crystal & case & method & remark & result \\
\hline
silicon (100)-(2×1) with a single chlorine on each dimer atom & etch step (*Si)2SiCl2 → the surface without it + SiCl2(g) (SiCl2 leaving; once the site has reacted with 1 HCl), surface unit cell of 1.18 nm² & rev-vdW-DF2//r2SCAN+rVV10 & r2SCAN+rVV10 missed its lab check on barriers; includes the strain of a crowded layer & forward activation energy 2.01 eV; backward barrier from the adsorbed product state 0.18 eV; effective barrier including desorption, defined as the largest rise from any state to a later state 2.36 eV \\
a-Ta3N5 & reaction Ta-N + H2O → Ta-OH + H-N of one molecule with one Ta-N bond, single reaction site chosen for low E_TS and low E_product, 1.93 Å bond, first shell of attacked Ta: 6 N, of leaving N: 2 Ta, θ(Ta–N–Ta) = 145° & r2SCAN+rVV10 & barely checked against measurements; a learned potential made the glass; other bonds change too; probably about 0.2 eV too low, to judge by coupled cluster on molecules; the search is unsure in glasses with a metal; next to no barrier is left with zero-point energy; the attacked bond doesn't fully break & activation energy relative to the molecule's lowest-energy state next to the bond 0.05 eV \\
amorphous WO3 with 4.1 OH/nm² (model of the native oxide on W) & reaction O-H* + Ru(acac)2(CO)2 → O-Ru(acac)(CO)2* + Hacac (Ru(acac)2(CO)2 = bis(acetylacetonato)dicarbonylruthenium), 1.46 nm² surface unit cell & optB88-vdW//r2SCAN+rVV10 & r2SCAN+rVV10 missed its lab check on barriers; a higher saddle may lie on the way; one patch of a glass that a learned potential made; the saddle covers only part of the step & activation barrier from the adsorbed state 0.95 eV; apparent activation energy relative to the separated reactants -0.55 eV \\
hydroxylated monoclinic ZrO2(-111), with 4.5 bridging OH per nm² & reaction Mo(PhEt)2 → Mo(PhEt)* + PhEt (Mo(PhEt)2 = bis(ethylbenzene)molybdenum), 1.33 nm² cell & r2SCAN+rVV10 & this method missed its lab check on barriers; a higher saddle may lie on the way; a lower path may exist & activation barrier from the adsorbed state 1.78 eV; apparent activation energy relative to the separated reactants 0.59 eV \\
α-cristobalite SiO2(101) terminated by 4.9 non-geminal single silanol groups per nm² & reaction O-SiH3* + N2O → O-SiH2(OH)* + N2 (oxidant's insertion; following O-H* + SiH3(NiPr2) → O-SiH3* + HNiPr2; the grafted Si is bonded to one O of the surface), surface cell area 1.63 nm² & ωB97M-V//r2SCAN+rVV10 & not checked against measurements & activation energy from the adsorbed state 2.13 eV; TS energy vs. separated reactants 1.84 eV; backward barrier from the adsorbed products 6.66 eV; energetic span of the reaction path, desorption included (largest rise from any state to a later one) 2.13 eV \\
a-Si3N4 surface terminated by NH2 (4.3 nm⁻²) and NH (4.3 nm⁻²), with Mo(cht)(CO)2 chemisorbed through loss of CO from Mo(cht)(CO)3 & reaction Mo(cht)(CO)2* + H2 → MoH(CO)2(cht·H)*, 1.16 nm² surface unit cell & HSE06-D3(BJ)//r2SCAN+rVV10 & not checked against measurements; a lower path may exist; its edge-sharing tetrahedra may be unusually reactive; one patch of a glass that a learned potential made; the slab has a lower form & activation barrier from the adsorbed state 1.16 eV; apparent activation energy relative to the separated reactants 1.07 eV \\
fluorinated anatase TiO2(101), with 10.3 F per nm² & ligand transfer F* + Si(CH3)4 → CH3* + SiF(CH3)3, which hands CH3 to a top Ti atom (originally bonded to 4 O and 2 F), 1.16 nm² cell & r2SCAN+rVV10 & this method missed its lab check on barriers & activation energy from the adsorbed state 1.99 eV; E_TS relative to the separated reactants 1.63 eV; backward barrier from the adsorbed product state 1.70 eV; effective barrier including desorption, defined as the largest rise from any state to a later state 1.99 eV \\
bare (0001) face of ruthenium & reaction PhSH → S* + C6H5* + H* (in which further bonds part too; PhSH = benzenethiol), 1.01 nm² surface unit cell & RPBE//r2SCAN+rVV10 & r2SCAN+rVV10 missed its lab check on barriers & activation barrier from the adsorbed state 0.40 eV; apparent activation energy relative to the separated reactants -0.47 eV \\
bare (110) face of molybdenum & reaction imidazole → N2C3H3* + H* (by N-H scission), 1.12 nm² surface unit cell & r2SCAN+rVV10 & this method missed its lab check on barriers & activation barrier from the adsorbed state 0.92 eV; apparent activation energy relative to the separated reactants -1.64 eV \\
Si(001)-(2×1)-H surface & reaction Ge2H6(g) + H* → GeH3* + GeH4(g) (exchange with a surface group; the molecule's Ge atom gives one of its own H atoms to the leaving group, and takes the surface's) at a surface Ge atom next to Ge, surface cell area 2.36 nm² & r2SCAN+rVV10 & not checked against measurements & activation energy from the adsorbed state 1.61 eV; TS energy vs. separated reactants 1.26 eV; backward barrier from the adsorbed products 1.73 eV; energetic span of the reaction path, desorption included (largest rise from any state to a later one) 1.61 eV \\
hydrogenated amorphous silicon, with 10% H (modelled as H12Si108) & reaction Si-Si + NH3 → Si-NH2 + H-Si of one molecule with one Si-Si bond, at one 2.37 Å bond picked as typical, with the attacked Si bonded to 4 Si, and the leaving Si to 4 Si at angles of 90°, 96° and 116° to the bond & rev-vdW-DF2 on r2SCAN+rVV10 geometries & barely checked against measurements; a learned potential made the glass; other bonds change too; probably about 0.2 eV too low, to judge by coupled cluster on molecules; the highest of 2 saddles; includes the molecule's move from another atom, where it may react more easily & activation energy relative to the molecule's lowest-energy state next to the bond 0.76 eV \\
amorphous HfO2 surface with an OH density of 6.7 nm⁻² & reaction C6H15OSi* + H* → C6H16OSi at a full inhibitor layer of butyl(dimethylamino)dimethylsilane (bound by SiMe2(nBu)(NMe2) + H* → SiC6H15* + C2H7N; 2.5 per nm²), 1.19 nm² surface unit cell & ωB97M-V//r2SCAN+rVV10 & r2SCAN+rVV10 missed its lab check on layers' densities and losses; crowded by its periodic images; one patch of a glass that a learned potential made & kinetic barrier 0.52 eV \\
bare Cu(111) & reaction Ru(EtCp)(NC4H4) → Ru(NC4H4)* + EtCp* (Ru(EtCp)(NC4H4) = (ethylcyclopentadienyl)(pyrrolyl)ruthenium), 0.88 nm² cell & RPBE//r2SCAN+rVV10 & r2SCAN+rVV10 missed its lab check on barriers; a lower, reacted state exists; crowded by its periodic images; the saddle may be that of another motion & activation barrier from the adsorbed state 3.19 eV \\
amorphous InGaZnO4 with 6.9 OH per nm² & reaction O-H* + ZnEt2 → O-ZnEt* + C2H6 (first ligand exchange), 1.16 nm² cell & RPBE//r2SCAN+rVV10 & r2SCAN+rVV10 missed its lab check on barriers; one patch of a glass that a learned potential made & activation energy from the adsorbed state 0.62 eV; TS energy vs. separated reactants 1.08 eV; backward barrier from the adsorbed products 1.70 eV; energetic span of the reaction path, desorption included (largest rise from any state to a later one) 1.08 eV \\
H-passivated Si(001)-2×1, except at the reaction site, with a single subsurface P atom just below that site & reaction Cl* + H* → HCl(g) (recombinative desorption) at neighbouring atoms of two dimers in one row (Si-Cl and Si-H), surface cell area 2.36 nm² & RPBE//r2SCAN+rVV10 & r2SCAN+rVV10 missed its lab check on barriers & activation energy barrier (E_a) 1.69 eV; backward barrier from the adsorbed products -0.05 eV; energetic span of the reaction path, desorption included (largest rise from any state to a later one) 1.75 eV \\
amorphous Al2O3 with 7.2 OH per nm² & reaction SiH3Me → SiH2Me* + H* (SiH3Me = methylsilane), 1.11 nm² cell & optB88-vdW//r2SCAN+rVV10 & r2SCAN+rVV10 missed its lab check on barriers; includes a surface proton's move; one patch of a glass that a learned potential made; the slab has a lower form & activation barrier from the adsorbed state 1.06 eV \\
amorphous HfF4 & ligand transfer F* + Al(CH3)3 → CH3* + AlF(CH3)2, which hands CH3 to a top Hf atom (originally bonded to 6 F), 1.39 nm² cell & HSE06-D3(BJ)//r2SCAN+rVV10 & r2SCAN+rVV10 missed its lab check on barriers; a higher saddle may lie on the way; a lower path may exist; one site of one small amorphous model & activation energy from the adsorbed state 0.04 eV; E_TS relative to the separated reactants -1.41 eV; backward barrier from the adsorbed product state 0.20 eV; effective barrier including desorption, defined as the largest rise from any state to a later state 1.76 eV \\
non-crystalline sp² BN & reaction B-N + HF → B-F + H-N of one molecule with one B-N bond, bond with the minimum transition-state energy among those sampled & PBE0-D3(BJ) on r2SCAN+rVV10 geometries & barely checked against measurements; the glass is a bond-switching model; probably about 0.2 eV too low, to judge by coupled cluster on molecules; the molecule may have easier ways to react & activation energy relative to the molecule's lowest-energy state next to the bond 0.06 eV \\
bare W(110) & reaction EtSH → C2H5S* + H* (by C-H scission; EtSH = ethanethiol), 1.13 nm² cell & RPBE//r2SCAN+rVV10 & r2SCAN+rVV10 missed its lab check on barriers & activation barrier from the adsorbed state 0.93 eV; apparent activation energy relative to the separated reactants 0.04 eV \\
hydroxylated wurtzite ZnO(0001), OH_br density = 5.6 nm⁻² (br = bridging) & reaction O-ZnEt* + H2O → O-Zn(OH)* + C2H6 (co-reactant's ligand exchange; following O-H* + ZnEt2 → O-ZnEt* + C2H6; the grafted Zn is bonded to one O and one OH of the surface), surface cell area 1.08 nm² & RPBE//r2SCAN+rVV10 & r2SCAN+rVV10 missed its lab check on barriers; the barrier may be largely the molecule's release from another site; the polar slab has an unscreened field & activation energy from the adsorbed state 1.28 eV; TS energy vs. separated reactants 0.52 eV; backward barrier from the adsorbed products 1.12 eV \\
amorphous Ta2O5 surface with an OH density of 4.7 nm⁻² & reaction Mo(NMe2)4 → Mo(NMe2)3* + NMe2* (with one of the surface's OH2 pulled off it and onto the Mo in the product's settled form; Mo(NMe2)4 = tetrakis(dimethylamido)molybdenum), 1.27 nm² surface unit cell & r2SCAN+rVV10 & this method missed its lab check on barriers; from a constrained structure, not a true saddle; one patch of a glass that a learned potential made; the slab has a lower form & activation barrier from the adsorbed state 0.22 eV; apparent activation energy relative to the separated reactants -1.61 eV \\
otherwise H-covered Ge(001)-2×1, strained by −3.0% in its plane & reaction Cl* + H* → HCl(g) (recombinative desorption; both atoms leave one Ge atom) with both atoms from the first of two neighbouring top atoms that aren't dimerised (GeH-Cl and GeH-H), 2.41 nm² cell & rev-vdW-DF2//r2SCAN+rVV10 & r2SCAN+rVV10 missed its lab check on barriers & activation energy barrier (E_a) 1.59 eV; backward barrier from the adsorbed products 0.69 eV \\
InP(100)-(2×2), ending in P dimers with one H each & etch step *In + *PH2 + HF(g) → *In-F + PH3(g) (HF turning PH2 into PH3; once the site has reacted with 1 HF), surface unit cell of 1.39 nm² & r2SCAN+rVV10 & not checked against measurements; a spin crossing wasn't calculated & activation energy from the adsorbed state 0.42 eV; E_TS relative to the separated reactants -0.15 eV \\
hydroxylated bixbyite In2O3(111), OH_br density = 3.4 nm⁻² (br = bridging) & reaction OH* + MeSO3H → O3SMe* + H2O (surface group's replacement), surface cell area 1.78 nm² & HSE06-D3(BJ)//r2SCAN+rVV10 & not checked against measurements; a barrierless path may exist; a higher saddle may lie on the way; a lower path may exist; the product isn't quite the equation's; the saddle covers only a later part of the step & activation energy from the start of the reaction path 0.16 eV; TS energy vs. separated reactants -2.29 eV; backward barrier from the adsorbed products 0.32 eV; energetic span of the reaction path, desorption included (largest rise from any state to a later one) 0.95 eV \\
H-covered AlN(0001) with a 2×2 N-adatom reconstruction & reaction AlCl3(g) + H* → AlCl2* + HCl(g) (exchange with a surface group; the molecule's Cl atom bonds to the surface group's H atom, and the rest of the molecule stays on the surface) at a surface N adatom, surface cell area 1.00 nm² & RPBE//r2SCAN+rVV10 & not checked against measurements; no saddle was found & activation energy from the adsorbed state 1.42 eV \\
4H-SiC(000-1) with bilayer steps and an adsorbed H layer & reaction CH3(g) + H* → CH4(g) (abstraction by a radical) at a surface Si atom at a step's edge, surface cell area 2.62 nm² & rev-vdW-DF2//r2SCAN+rVV10 & r2SCAN+rVV10 missed its lab check on barriers & activation energy from the adsorbed state 0.07 eV; TS energy vs. separated reactants -0.06 eV; backward barrier from the adsorbed products 1.01 eV; energetic span of the reaction path, desorption included (largest rise from any state to a later one) 0.15 eV \\
bare (100) face of TiN & reaction [C6H5S]* + Ru(tmm)(CO)3 → [C6H5S]Ru(tmm)(CO)2* + CO (Ru(tmm)(CO)3 = tricarbonyl(trimethylenemethane)ruthenium) at a full inhibitor layer of benzenethiol (bound by PhSH → C6H5S* + ½ H2; 2.8 per nm²), less one molecule per cell,, 1.78 nm² surface unit cell & rev-vdW-DF2//r2SCAN+rVV10 & not checked against measurements; an unconfirmed saddle; its electronic state is in doubt & activation barrier from the adsorbed state 1.62 eV \\
clean TiSi2(001) with the C54 structure & reaction MoCp2H2 → MoH2(C5H5)* + C5H5* (MoCp2H2 = bis(cyclopentadienyl)dihydridomolybdenum), 1.57 nm² surface unit cell & rev-vdW-DF2//r2SCAN+rVV10 & r2SCAN+rVV10 missed its lab check on barriers; a higher saddle may lie on the way; other bonds change too; the adsorbed molecule has a nearly broken bond; the slab has a lower form & activation barrier from the adsorbed state 1.05 eV \\
(010) YF3 & ligand transfer F* + Hacac → acac* + HF, which hands acac to a top Y atom (originally bonded to 8 F), surface unit cell of 1.66 nm² & rev-vdW-DF2//r2SCAN+rVV10 & r2SCAN+rVV10 missed its lab check on barriers & activation energy from the adsorbed state 0.51 eV; E_TS relative to the separated reactants -0.57 eV; backward barrier from the adsorbed product state 0.18 eV; effective barrier including desorption, defined as the largest rise from any state to a later state 1.14 eV \\
Cu2O(100) surface bearing 5.6 bridging OH groups per nm², representing the native oxide of copper & reaction O-H* + HfCpCl3 → O-HfCl3* + CpH (HfCpCl3 = trichloro(cyclopentadienyl)hafnium), 1.43 nm² surface unit cell & HSE06-D3(BJ)//r2SCAN+rVV10 & r2SCAN+rVV10 missed its lab check on barriers; includes a rearrangement of the surface & activation barrier from the adsorbed state 1.15 eV \\
fluorinated β-Ga2O3(010), with 11.6 F per nm² & ligand transfer F* + Al(C2H5)3 → C2H5* + AlF(C2H5)2, which hands C2H5 to a top Ga atom (originally bonded to 3 F and 2 O), 1.37 nm² cell & ωB97M-V//r2SCAN+rVV10 & r2SCAN+rVV10 missed its lab check on barriers; a ligand has nearly transferred in the adsorbed state; the saddle may be that of another motion; the surface is metastable, as it has a lower form & activation energy from the adsorbed state 0.28 eV \\
adsorbate-free Si(001)-(2×1) strained biaxially by +3.0% in the surface plane & reaction As (second layer) + Si (top layer) → As (top layer) + Si (second layer) (direct exchange between the top two layers; the two bonded atoms swap places directly, with no adatom or vacancy to help), surface cell area 2.51 nm² & RPBE//r2SCAN+rVV10 & not checked against measurements; a bare dimer is flat rather than buckled in some state; a higher saddle may lie on the way; a structure isn't fully relaxed; its electronic state is in doubt; on this stretched face a flat dimer may be lower & activation energy barrier (E_a) 1.16 eV; backward barrier from an intermediate 1.81 eV \\